crystal; system; theory; remark; result
gaseous FeO; name: iron monoxide; CCSD(T)//ωB97X-D3(BJ); -; "vertical IP 8.48 eV; adiabatic ionisation energy 8.47 eV"
gaseous C2HCl3; name: trichloroethylene; CCSD(T)//ωB97X-D3(BJ); -; "vertical IP 9.71 eV; adiabatic ionisation energy 9.43 eV; adiabatic electron affinity 0.43 eV"
gaseous Ru(PhEt)(chd); name: (1,3-cyclohexadiene)(ethylbenzene)ruthenium; r²SCAN-D4//ωB97X-D3(BJ); not checked against measurements; "vertical IP 6.68 eV; adiabatic ionisation energy 6.10 eV"
gaseous MoOBr4; name: tetrabromooxomolybdenum; ωB97M-V//ωB97X-D3(BJ); not checked against measurements; "vertical IP 10.02 eV; adiabatic ionization energy (AIE) including structural rearrangement of the cation 9.19 eV; vertical EA 4.54 eV; adiabatic electron affinity 4.77 eV; vertical detachment energy of the anion 4.86 eV"
gaseous MeN=CH2; name: N-methylmethanimine; B2GP-PLYP-D3(BJ)//ωB97X-D3(BJ); -; "vertical IP 9.91 eV; adiabatic ionisation energy 8.99 eV"
gaseous AlHMeCl; name: chlorohydrido(methyl)aluminium; PBE0-D3(BJ)//ωB97X-D3(BJ); -; "vertical IP 10.32 eV; adiabatic ionisation energy 9.72 eV"
gaseous AuMe(CNMe); name: methyl(methyl isocyanide)gold; CCSD(T)//ωB97X-D3(BJ); not checked against measurements; "vertical IP 8.63 eV; adiabatic ionisation energy 8.38 eV; adiabatic electron affinity 0.08 eV; vertical detachment energy of the anion 1.01 eV"
gaseous SnEtCl; name: chloro(ethyl)tin; ωB97M-V//ωB97X-D3(BJ); not checked against measurements; "vertical IP 8.49 eV; adiabatic ionisation energy 8.12 eV; vertical EA 1.05 eV; adiabatic electron affinity 1.23 eV; vertical detachment energy of the anion 1.31 eV"
gaseous ReO2(NMe2); name: (dimethylamido)dioxorhenium; r²SCAN-D4//ωB97X-D3(BJ); not checked against measurements; "vertical IP 8.16 eV; adiabatic ionisation energy 8.10 eV; vertical EA 0.52 eV; adiabatic electron affinity 1.21 eV; vertical detachment energy of the anion 2.24 eV"
gaseous HCOOH; name: formic acid; B2GP-PLYP-D3(BJ)//ωB97X-D3(BJ); -; "vertical IP 11.54 eV; adiabatic ionisation energy 11.23 eV"
gaseous As(SH)3; name: tris(sulfanyl)arsine; CCSD(T)//ωB97X-D3(BJ); not checked against measurements; "vertical IP 9.02 eV; adiabatic ionisation energy 8.80 eV; adiabatic electron affinity 0.93 eV; vertical detachment energy of the anion 2.65 eV"
gaseous IrCp(CO)(NCMe); name: (acetonitrile)(carbonyl)(cyclopentadienyl)iridium; B2GP-PLYP-D3(BJ)//ωB97X-D3(BJ); not checked against measurements; "vertical IP 6.27 eV; adiabatic ionisation energy 6.17 eV; adiabatic electron affinity (anion is a weakly bound complex of fragments) 0.45 eV; vertical detachment energy (VDE) of the anion as a loosely bound fragment complex 2.42 eV"
gaseous MoOCl(OiPr); name: chloro(isopropoxo)oxomolybdenum; B2GP-PLYP-D3(BJ)//ωB97X-D3(BJ); not checked against measurements; "vertical IP 8.13 eV; adiabatic ionisation energy 7.72 eV; vertical EA 1.28 eV; adiabatic electron affinity 1.46 eV; vertical detachment energy of the anion 1.58 eV"
gaseous CdMe; name: methylcadmium; r²SCAN-D4//ωB97X-D3(BJ); not checked against measurements; "vertical IP 7.20 eV; adiabatic ionisation energy 7.15 eV; vertical EA 0.75 eV; adiabatic electron affinity 0.85 eV; vertical detachment energy of the anion 0.88 eV"
gaseous AlMe(SiH3); name: methyl(silyl)aluminium; ωB97M-V//ωB97X-D3(BJ); not checked against measurements; "vertical IP 6.91 eV; adiabatic ionisation energy 6.06 eV; vertical EA 0.92 eV; adiabatic electron affinity 1.42 eV; vertical detachment energy of the anion 1.74 eV"
gaseous Zn(nPr); name: propylzinc; PBE0-D3(BJ)//ωB97X-D3(BJ); not checked against measurements; "vertical IP 6.97 eV; adiabatic ionisation energy 6.85 eV; vertical EA 0.60 eV; adiabatic electron affinity 0.76 eV; vertical detachment energy of the anion 0.79 eV"
gaseous Ga(tBu); name: (tert-butyl)gallium; ωB97M-V//ωB97X-D3(BJ); -; vertical IP 7.17 eV
gaseous HfH4; name: hafnium tetrahydride; B2GP-PLYP-D3(BJ)//ωB97X-D3(BJ); not checked against measurements; "vertical IP 11.01 eV; adiabatic ionization energy (AIE) including structural rearrangement of the cation 8.86 eV; vertical EA 0.17 eV; adiabatic electron affinity 0.39 eV; vertical detachment energy of the anion 0.78 eV"
gaseous PtCl; name: platinum monochloride; PBE0-D3(BJ)//ωB97X-D3(BJ); not checked against measurements; vertical IP 9.58 eV
gaseous Si(SH)4; name: tetrakis(sulfanyl)silane; ωB97M-V//ωB97X-D3(BJ); not checked against measurements; "vertical IP 9.76 eV; adiabatic ionisation energy 9.07 eV; adiabatic electron affinity 0.26 eV; vertical detachment energy of the anion 1.94 eV"
gaseous RhCp(C2Me2); name: (2-butyne)(cyclopentadienyl)rhodium; B2GP-PLYP-D3(BJ)//ωB97X-D3(BJ); not checked against measurements; "vertical IP 7.68 eV; adiabatic ionisation energy 7.00 eV; vertical EA 0.17 eV; adiabatic electron affinity 0.47 eV; vertical detachment energy of the anion 0.76 eV"
gaseous IrFCl2; name: dichlorofluoroiridium; B2GP-PLYP-D3(BJ)//ωB97X-D3(BJ); not checked against measurements; "vertical IP 9.98 eV; vertical EA 3.02 eV; adiabatic electron affinity 3.27 eV; vertical detachment energy of the anion 3.52 eV"
gaseous HfCl3(OPh); name: trichloro(phenoxo)hafnium; PBE0-D3(BJ)//ωB97X-D3(BJ); not checked against measurements; "vertical IP 8.83 eV; adiabatic ionisation energy 8.41 eV; vertical EA 0.23 eV; adiabatic electron affinity 0.91 eV; vertical detachment energy of the anion 2.29 eV"
gaseous RuH2(CO)4; name: tetracarbonyldihydridoruthenium; B2GP-PLYP-D3(BJ)//ωB97X-D3(BJ); not checked against measurements; "vertical IP 9.97 eV; adiabatic ionization energy (AIE) including structural rearrangement of the cation 8.24 eV; adiabatic electron affinity 0.34 eV; vertical detachment energy of the anion 1.45 eV"
gaseous ScCp2; name: bis(cyclopentadienyl)scandium; r²SCAN-D4//ωB97X-D3(BJ); not checked against measurements; "vertical IP 5.31 eV; adiabatic ionisation energy 5.17 eV"
gaseous Rh(CO)3(NO); name: tricarbonyl(nitrosyl)rhodium; r²SCAN-D4//ωB97X-D3(BJ); "not checked against measurements; the double hybrid and the other functionals disagree"; "vertical IP 8.97 eV; adiabatic electron affinity 1.66 eV"
gaseous SiMe2(SH); name: dimethyl(sulfanyl)silicon; r²SCAN-D4//ωB97X-D3(BJ); not checked against measurements; "vertical IP 7.40 eV; adiabatic ionisation energy 6.37 eV; vertical EA 0.45 eV; adiabatic electron affinity 1.21 eV; vertical detachment energy of the anion 1.94 eV"
gaseous RhO2; name: rhodium dioxide; CCSD(T)//ωB97X-D3(BJ); not checked against measurements; "vertical IP 10.26 eV; adiabatic ionisation energy 10.26 eV; vertical EA 2.54 eV; adiabatic electron affinity 2.70 eV"
gaseous AlBr3(PMe3); name: tribromo(trimethylphosphine)aluminium; PBE0-D3(BJ)//ωB97X-D3(BJ); not checked against measurements; "vertical IP 9.24 eV; adiabatic ionisation energy 8.83 eV; adiabatic electron affinity 0.28 eV; vertical detachment energy of the anion 1.75 eV"
gaseous Si(GeH3)F3; name: trifluoro(germyl)silane; CCSD(T)//ωB97X-D3(BJ); -; vertical IP 11.71 eV
gaseous InMe(AsH3); name: (arsine)(methyl)indium; r²SCAN-D4//ωB97X-D3(BJ); not checked against measurements; "vertical IP 7.04 eV; adiabatic ionisation energy 6.74 eV; vertical EA 0.23 eV"
gaseous MoHF4; name: tetrafluorohydridomolybdenum; PBE0-D3(BJ)//ωB97X-D3(BJ); not checked against measurements; "vertical IP 10.31 eV; vertical EA 2.08 eV; adiabatic electron affinity 3.07 eV; vertical detachment energy of the anion 3.73 eV"